Computed values

Task: estimate the DFT-r2SCAN result for the lithium strontium samarium sulfide LiSrSmS3 in C2/m, monoclinic.
Answer: energy spacing of the two uppermost valence bands 0.08 eV

Task: estimate the r2SCAN+rVV10 result for the strontium indium nitride Sr4InN in Cmcm, orthorhombic.
Answer: net magnetization 0.02 μB/atom

Task: estimate the r2SCAN+rVV10 result for KEuS2 in R-3m.
Answer: bare conduction-electron plasma energy Ep 1.27 eV, minimum unscreened plasma energy over polarizations 0.38 eV, lowest plasmon frequency 12.38 eV, opaque-surface solar absorptance α_sol 84 %, fraction of daylight transmitted by a 10-nm-thick film 86 % and hyperbolic window width 0.16 eV

Q: What does r2SCAN+U give for the strontium vanadium oxide SrV3O8 in C2/m, monoclinic?
A: The elastic tensor component C44 is 48.3 GPa, the elastic tensor component C55 is 33.5 GPa, the elastic tensor component C66 is 36.6 GPa, the elastic tensor component C15 is -22.0 GPa, the elastic tensor component C25 is -10.9 GPa and the elastic tensor component C35 is -2.9 GPa.